Calculated properties

Within LC-ωPBE-D3(BJ)/SMD//B3LYP-D4, Si–O bond cleavage in Si(OSiH3)2(OH)-OH (a cluster model of SiO2) by H2F3⁻ in aqueous solution (3 further explicit waters, etchant at 1 mol/L, associative path) (remark: this method missed its lab check; the change with temperature is unreliable) is found to have a log10 of the pseudo-first-order Eyring rate constant per bond in s⁻¹ at 80 °C and 1 mol/L etchant of 2.7.